DFT results

ZnO (P63mc), Frank–Shockley partial, Burgers vector 1/6⟨2-203⟩, line along ⟨11-20⟩, fault plane (0001), lowest core structure found, dipole array with cores 13 Å apart; r2SCAN (remark: not checked against measurements); d_min(Zn-O) at the Zn core: 1.87 Å; maximum Zn–O bond length at the Zn core: 2.17 Å; Zn-Zn bond length at the Zn core: 2.85 Å